DFT results

When a rutile-type TiO2–GeO2 superlattice with (100) interfaces (2 and 2 cation planes in turn, stress-free, space group Pmn21, the ideal rutile cell's axes) is calculated with PBEsol (remark: the same calculation in PBEsol on the r2SCAN+rVV10 structure missed its lab check), the electronic dielectric constant along a is 5.49, the ε^∞_bb is 5.54 and the clamped-ion dielectric constant in the c direction is 6.81.
We ran PBEsol on r2SCAN+rVV10 geometries on Ga/F co-doped BaTiO3 perovskite (1 Ga replacing Ti and 1 F replacing O per 8 f.u.) (lowest arrangement found, stress-free, space group Cm, pseudocubic axes a ≤ b ≤ c) (remark: this method missed its lab check) and found that its electronic dielectric constant along a is 5.89, its ε^∞_bb is 5.89 and its clamped-ion dielectric constant in the c direction is 5.35.
We ran PBEsol on anatase TiO2:Sc,Mo (2 Sc and 1 Mo at Ti sites, 16-formula-unit cell) (lowest arrangement found, stress-free, space group P-4m2, the ideal anatase cell's axes a ≤ b) (remark: the same calculation in PBEsol on the r2SCAN+rVV10 structure missed its lab check) and found that its electronic dielectric constant along a is 6.52, its ε^∞_bb is 6.52 and its clamped-ion dielectric constant in the c direction is 5.97.
When Ti-site-substituted CaTiO3 in the perovskite structure (6 Sn per 8 f.u.) (one quasi-random cell, stress-free, space group P21, pseudocubic axes a ≤ b ≤ c) is calculated with PBEsol on r2SCAN+rVV10 geometries (remark: this method missed its lab check), the electronic dielectric constant along a is 4.59, the ε^∞_bb is 4.67 and the clamped-ion dielectric constant in the c direction is 4.64.